Simulation summary

1T-HfS2 (P-3m1), Pb on Hf's site; r2SCAN+rVV10; nearest-neighbour Pb–S distance, charge state 0: 2.65 Å; distance of the Pb atom from the lattice site, charge 0: 0.00 Å; nearest-neighbour Pb–S distance, charge state -1: 2.71 Å; distance of the Pb atom from the lattice site, charge -1: 0.02 Å; nearest-neighbour Pb–S distance, charge state -2: 2.75 Å; distance of the Pb atom from the lattice site, charge -2: 0.02 Å
wurtzite GaN (P63mc), Os on Ga's site, charge +3, spin 1, about C3v symmetry; HSE06; net unpaired spin on all gallium atoms combined: 0.17 electrons; net unpaired spin on all nitrogen atoms combined: 0.72 electrons; net unpaired spin on all osmium atoms combined: 1.11 electrons